{"compound": "antipolar orthorhombic (Pbca) ZrO2 with Bi on 6.25% of the cation sites and compensating vacancies on 1.56% of the O sites", "system": "stress-free, one quasi-random Zr30Bi2O63 cell", "method": "DFT-PBEsol", "remark": "not checked against measurements", "shortest edge of the pseudocubic cell [Å]": 5.037, "middle edge of the pseudocubic cell [Å]": 5.107, "longest edge of the pseudocubic cell [Å]": 5.275}
{"compound": "antipolar orthorhombic ZrO2 (space group Pbca) in which aluminum and scandium substitute for 3.12% and 3.12% of the cations, respectively, and 1.56% of the oxygen sites are left empty to compensate", "system": "stress-free, one quasi-random Zr30AlScO63 cell", "method": "DFT (LDA)", "remark": "not checked against measurements", "shortest edge of the pseudocubic cell [Å]": 4.979, "middle edge of the pseudocubic cell [Å]": 5.028, "longest edge of the pseudocubic cell [Å]": 5.192}
{"compound": "antipolar orthorhombic (Pbca) ZrO2 with Ge on 6.25% of the cation sites", "system": "clamped to the polar phase's (111) plane at -3% biaxial strain, in its own lowest orientation, one quasi-random Zr30Ge2O64 cell", "method": "r2SCAN+rVV10", "remark": "not checked against measurements", "shortest edge of the pseudocubic cell [Å]": 4.975, "middle edge of the pseudocubic cell [Å]": 5.020, "longest edge of the pseudocubic cell [Å]": 5.199}
{"compound": "charge-compensated Mn-doped Hf0.5Zr0.5O2, space group Pbcn (No. 60), 3.12% cation-site doping, 1.56% of O sites vacant", "system": "stress-free, one quasi-random Zr16Hf15MnO63 cell", "method": "DFT-PBEsol", "remark": "not checked against measurements", "shortest edge of the pseudocubic cell [Å]": 4.956, "middle edge of the pseudocubic cell [Å]": 5.197, "longest edge of the pseudocubic cell [Å]": 5.670}
{"compound": "Al-doped monoclinic Hf0.5Zr0.5O2 (P21/c) with 6.25% of cation sites doped, charge-compensating O vacancies on 1.56% of O sites and uncompensated O vacancies on a further 3.12%", "system": "stress-free, one quasi-random Hf15Zr15Al2O61 cell", "method": "DFT-PBEsol", "remark": "not checked against measurements", "shortest edge of the pseudocubic cell [Å]": 5.094, "middle edge of the pseudocubic cell [Å]": 5.155, "longest edge of the pseudocubic cell [Å]": 5.258}
{"compound": "tetragonal polymorph of HfO2 (P42/nmc) with zirconium replacing 75% of the host cations", "system": "stress-free, one quasi-random Zr24Hf8O64 cell", "method": "r2SCAN+rVV10", "shortest edge of the pseudocubic cell [Å]": 5.073, "middle edge of the pseudocubic cell [Å]": 5.073, "longest edge of the pseudocubic cell [Å]": 5.195}
{"compound": "tetragonal (P42/nmc) phase of HfO2 doped with Sr on 3.12% of cation sites, with 1.56% of the O sites vacant for charge compensation", "system": "clamped to the polar phase's (001) plane at -3% biaxial strain, in its own lowest orientation, one quasi-random Hf31SrO63 cell", "method": "DFT (LDA)", "remark": "not checked against measurements; the tetragonal cell is distorted, and is tetragonal only on average", "shortest edge of the pseudocubic cell [Å]": 4.833, "middle edge of the pseudocubic cell [Å]": 5.037, "longest edge of the pseudocubic cell [Å]": 5.190}
{"compound": "tetragonal polymorph of HfO2 (P42/nmc) with 3.12% of its cation sites taken by Si and 3.12% by Sn", "system": "stress-free, one quasi-random Hf30SiSnO64 cell", "method": "DFT (LDA)", "remark": "not checked against measurements; the tetragonal cell is distorted, and is tetragonal only on average", "shortest edge of the pseudocubic cell [Å]": 5.002, "middle edge of the pseudocubic cell [Å]": 5.019, "longest edge of the pseudocubic cell [Å]": 5.128}
{"compound": "tetragonal (P42/nmc) phase of ZrO2 doped with Sb on 12.5% of cation sites, with 3.12% of the O sites vacant for charge compensation", "system": "stress-free, one quasi-random Zr28Sb4O62 cell", "method": "hybrid DFT (HSE06)", "remark": "not checked against measurements; the tetragonal cell is distorted, and is tetragonal only on average", "shortest edge of the pseudocubic cell [Å]": 5.091, "middle edge of the pseudocubic cell [Å]": 5.128, "longest edge of the pseudocubic cell [Å]": 5.254}
{"compound": "tetragonal polymorph of Hf0.5Zr0.5O2 (P42/nmc) with silicon replacing 6.25% of the host cations", "system": "clamped to the polar phase's (001) plane at +2% biaxial strain, in its own lowest orientation, one quasi-random Hf15Zr15Si2O64 cell", "method": "DFT (LDA)", "remark": "not checked against measurements; the tetragonal cell is distorted, and is tetragonal only on average", "shortest edge of the pseudocubic cell [Å]": 4.952, "middle edge of the pseudocubic cell [Å]": 5.079, "longest edge of the pseudocubic cell [Å]": 5.331}
{"compound": "aluminum-doped ZrO2 in the polar Pca2_1 phase, Al on 6.25% of cation sites with compensating V_O on 1.56% of O sites", "system": "clamped to the polar phase's (111) plane at +2% biaxial strain, in its own lowest orientation, one quasi-random Zr30Al2O63 cell", "method": "r2SCAN+rVV10", "remark": "not checked against measurements; the best-oriented polar phase is strongly distorted", "shortest edge of the pseudocubic cell [Å]": 5.076, "middle edge of the pseudocubic cell [Å]": 5.087, "longest edge of the pseudocubic cell [Å]": 5.304}
{"compound": "tetragonal (P42/nmc) HfO2 with Gd on 12.5% of the cation sites, Ti on 6.25% of the cation sites and compensating vacancies on 3.12% of the O sites", "system": "stress-free, one quasi-random Hf26Gd4Ti2O62 cell", "method": "DFT (LDA)", "remark": "not checked against measurements; the tetragonal cell is distorted, and is tetragonal only on average; nearer to cubic than to tetragonal", "shortest edge of the pseudocubic cell [Å]": 5.056, "middle edge of the pseudocubic cell [Å]": 5.064, "longest edge of the pseudocubic cell [Å]": 5.080}